Simulation summary

Task: estimate the hybrid DFT (HSE06) result for an Al-on-Si substitution ($\mathrm{Al_{Si}}$) in 4H-SiC (space group P6$_{3}$mc) (4H polytype, charge 0, spin 1/2, on the hexagonal site of Si, about C1 symmetry, nucleus: C with 4 Si at 1.88 to 1.90 Å, 3.01 Å from the atom with the most spin) (remark: the cell is far too small for this state; sensitive to the k-mesh; rough, as it's sensitive to the k-mesh).
Answer: principal ¹³C hyperfine value (smallest in size) -1.97 MHz, principal ¹³C hyperfine value (middle in size) -2.02 MHz, principal ¹³C hyperfine value (largest in size) 17.2 MHz and core-polarization part of the isotropic ¹³C hyperfine coupling -7.40 MHz

Task: estimate the hybrid DFT (HSE06) result for an O-vacancy complex ($\mathrm{V_{C}}$–$\mathrm{O_{C}}$) in diamond (C) (charge -1, spin 3/2, about Cs symmetry, nucleus: C with 4 C at 1.53 to 1.55 Å, 6.6 Å from the atom with the most spin) (remark: the ground state is unsure).
Answer: principal ¹³C hyperfine value (smallest in size) 8.74 MHz, principal ¹³C hyperfine value (middle in size) 8.82 MHz, principal ¹³C hyperfine value (largest in size) 12.6 MHz and core-polarization part of the isotropic ¹³C hyperfine coupling -1.14 MHz